Computed values

Q: What does r2SCAN+rVV10 give for a Zr atom (in C6H18N3Zr; bonded to 3 N, and to 2 N of the surface) of the adsorbed product of the step N-Zr(NEtMe)3* + NH3 → N-Zr(NH2)(NEtMe)2* + HNEtMe (earlier: Zr(NEtMe)4 binds at N-H and loses NEtMe as HNEtMe) on (0001) surface of β-Si3N4 with NH2 and NH coverages of 6.0 and 6.0 nm⁻² (surface coverage 0.67 nm⁻²) (remark: the product may have lower forms)?
A: The distance from Zr to its nearest bonded N neighbour is 2.07 angstrom, the max. Zr-N bond distance is 2.13 angstrom, the minimum Zr–N bond distance to the substrate is 2.15 angstrom, the longest Zr–N bond length to the surface is 2.61 angstrom and the height relative to the topmost heavy atom of the surface before adsorption is 1.5 angstrom.